r2SCAN+rVV10 run on Li5MgSbSe2 [Imm2], (051) surface finished: E_surf = 0.46 J/m^2